First-principles data

| formula | space group | theory | remark | mean electron mass [electron masses] |
|---|---|---|---|---|
| CsSrH2F | P4/mmm | HSE | - | 0.44 |
| monoclinic Au<sub>2</sub>Cs<sub>6</sub>I<sub>3</sub>Br | No. 5 | WC | - | 0.61 |
| orthorhombic CdSr<sub>2</sub>O<sub>3</sub> | No. 71 | SCAN+rVV10 | - | 0.34 |
| NaRbKSb | F-43m | r²SCAN | - | 0.11 |
| trigonal Ag<sub>2</sub>SrSe<sub>2</sub> | No. 164 | vdW-DF2 | - | 0.07 |
| tetragonal HgCuNaSiS<sub>4</sub> | No. 82 | r²SCAN | - | 0.22 |
| hexagonal ordered Na<sub>0.5</sub>Li<sub>0.5</sub>O | No. 187 | LDA | - | 0.65 |
| MgHfIrIn | F-43m | rSCAN | - | 1.04 |
| orthorhombic AlIn<sub>3</sub>Sb<sub>2</sub>As<sub>2</sub> | No. 25 | r²SCAN | doubtful: the gap is so narrow that the bands may be inverted | 0.03 |
| monoclinic Zn<sub>3</sub>PI<sub>3</sub> | No. 6 | MS-PBEl | - | 0.19 |
| monoclinic Al<sub>3</sub>InAsSb<sub>3</sub> | No. 6 | r²SCAN | - | 0.11 |
| ZnIn2HfO6 | R3 | LDA | - | 0.27 |
| Ga2SiTe | I-42d | TM | - | 0.33 |
| tetragonal Cd<sub>2</sub>KCsAs<sub>2</sub> | No. 99 | mTASK | doubtful | 0.23 |
| monoclinic ordered Rb<sub>0.75</sub>Li<sub>0.25</sub>I<sub>2</sub> | No. 8 | GGA-PBEsol | - | 0.58 |
| monoclinic K<sub>3</sub>PSe<sub>3</sub>S | No. 8 | r²SCAN | - | 1.59 |
| stannite CZSiS | - | AK13 | - | 0.37 |
| tetragonal CrRb<sub>2</sub>H<sub>5</sub> | No. 123 | GGA-PBEsol | not the ground state; doubtful | 0.67 |
| orthorhombic AuMgCsSe<sub>2</sub> | No. 67 | TASK | - | 0.46 |
| B6P2AsSb3 | P3m1 | MS1 | - | 0.40 |
| monoclinic Y<sub>2</sub>H<sub>2</sub>Se<sub>3</sub>S | No. 6 | rVV10 | - | 1.05 |
| BaSrCdBr6 | Imm2 | HSE | - | 0.50 |
| In2AlPTe3 | Cm | r²SCAN | - | 0.14 |
| K2PtSe2 | Cmc21 | GGA-PBEsol | - | 0.60 |